{"formula": "baddeleyite-type hafnium oxide", "case": "H(i)-H(i) associate, spin magnetic moments of 1 and 0 μB in charge states +1 and 0, respectively, metastable in charge state +1", "xc": "r2SCAN meta-GGA", "remark": "one charge is never the lowest (negative U); one vibration describes it poorly; from an extrapolated curve; such values missed their lab check", "S (q = +1, from the q = 0 geometry)": 22}
{"formula": "diamond cubic silicon", "sg": "Fd-3m", "case": "S(Si)-Cl(i) associate, spin-polarized, total moment 0 μB at charge state +1 and 1 μB at charge state 0", "xc": "HSE06 hybrid DFT", "remark": "it has rearranged away from the named sites; one vibration describes it poorly; from an extrapolated curve; such values missed their lab check", "S (q = 0, from the q = +1 geometry)": 21}
{"formula": "alpha-quartz SiO2", "sg": "P3221", "case": "As on Si's site next to interstitial H, net spin 0 μB at charge 0 and 1 μB at charge -1", "xc": "HSE06 hybrid DFT", "remark": "it has rearranged away from the named sites; one charge is never the lowest (negative U); one vibration describes it poorly; such values missed their lab check", "S (q = 0, from the q = -1 geometry)": 92, "ħΩ (charge 0, 0/-1 configuration coordinate) [meV]": 27, "ħΩ (charge -1, 0/-1 configuration coordinate) [meV]": 27, "PL FWHM (0 K, hole capture, initial charge -1) [eV]": 0.58}
{"formula": "beta-silicon nitride", "case": "Ge(N) defect, N site in a shell of 3 Si, mean radius 1.74 Å, charge states 0 and -1 with net moments of 1 μB and 0 μB respectively, the 0 state being metastable", "xc": "DD-r²SCAN", "remark": "one charge is never the lowest (negative U); it has rearranged away from the named sites; one vibration describes it poorly; such values missed their lab check", "S (q = 0, from the q = -1 geometry)": 63, "ħΩ (charge 0, 0/-1 configuration coordinate) [meV]": 15, "S (q = -1, from the q = 0 geometry)": 66, "ħΩ (charge -1, 0/-1 configuration coordinate) [meV]": 18, "spectral width of the emission at T = 0 K (e⁻ capture, initial q = 0) [eV]": 0.47, "PL FWHM (0 K, hole capture, initial charge -1) [eV]": 0.43}